| compound | system | method | remark | result |
|---|---|---|---|---|
| gas-phase reaction Cu(hfac)(NCMe) → Cu(hfac) + MeCN | NCMe: acetonitrile, hfac: hexafluoroacetylacetonato | a collision-limit estimate on CCSD(T)//PBE0-D3(BJ) | not checked against measurements | common logarithm of an upper bound on the high-pressure-limit rate constant in s⁻¹ at 200 °C 1.9; common logarithm of an upper bound on the high-pressure-limit rate constant in s⁻¹ at 300 °C 4.5; common logarithm of an upper bound on the high-pressure-limit rate constant in s⁻¹ at 400 °C 6.4 |
| the gas-phase reaction HfI(OMe)3 → Hf(OMe)3 + I | - | a collision-limit estimate on r2SCAN-D4//PBE0-D3(BJ) | not checked against measurements | common logarithm of an upper bound on the high-pressure-limit rate constant in s⁻¹ at 200 °C -22.9; common logarithm of an upper bound on the high-pressure-limit rate constant in s⁻¹ at 300 °C -15.8; common logarithm of an upper bound on the high-pressure-limit rate constant in s⁻¹ at 400 °C -10.8 |
| the gas-phase reaction CuCp(CNMe) → CuCp + CNMe | CNMe: methyl isocyanide | a collision-limit estimate on r2SCAN-D4//PBE0-D3(BJ) | not checked against measurements | common logarithm of an upper bound on the high-pressure-limit rate constant in s⁻¹ at 200 °C -11.7; common logarithm of an upper bound on the high-pressure-limit rate constant in s⁻¹ at 300 °C -6.5; common logarithm of an upper bound on the high-pressure-limit rate constant in s⁻¹ at 400 °C -2.9 |
| the gas-phase reaction [Zn(SiH3)2]2 → 2 Zn(SiH3)2 | - | a collision-limit estimate on CCSD(T)//PBE0-D3(BJ) | not checked against measurements; at the collision or kT/h limit | common logarithm of an upper bound on the high-pressure-limit rate constant in s⁻¹ at 300 °C 13.1 |
| gas-phase reaction WCl5(NCMe) → WCl5 + MeCN | NCMe: acetonitrile | a collision-limit estimate on PBE0-D3(BJ) | not checked against measurements; spin-orbit coupling is treated only roughly | common logarithm of an upper bound on the high-pressure-limit rate constant in s⁻¹ at 200 °C 8.9; common logarithm of an upper bound on the high-pressure-limit rate constant in s⁻¹ at 300 °C 10.4; common logarithm of an upper bound on the high-pressure-limit rate constant in s⁻¹ at 400 °C 11.4 |
| gas-phase reaction LaCp2(NH2) → LaCp2 + NH2 | - | a collision-limit estimate on r2SCAN-D4//PBE0-D3(BJ) | not checked against measurements | common logarithm of an upper bound on the high-pressure-limit rate constant in s⁻¹ at 200 °C -23.4; common logarithm of an upper bound on the high-pressure-limit rate constant in s⁻¹ at 300 °C -16.2; common logarithm of an upper bound on the high-pressure-limit rate constant in s⁻¹ at 400 °C -11.2 |
| gas-phase reaction [ZnMeCl]2 → 2 ZnMeCl | - | a collision-limit estimate on ωB97M-V//PBE0-D3(BJ) | not checked against measurements | common logarithm of an upper bound on the high-pressure-limit rate constant in s⁻¹ at 200 °C 9.3; common logarithm of an upper bound on the high-pressure-limit rate constant in s⁻¹ at 300 °C 10.6; common logarithm of an upper bound on the high-pressure-limit rate constant in s⁻¹ at 400 °C 11.5 |
| gas-phase reaction [ZnMe(OH)]2 → 2 ZnMe(OH) | - | a collision-limit estimate on CCSD(T)//PBE0-D3(BJ) | not checked against measurements | common logarithm of an upper bound on the high-pressure-limit rate constant in s⁻¹ at 200 °C 1.5 |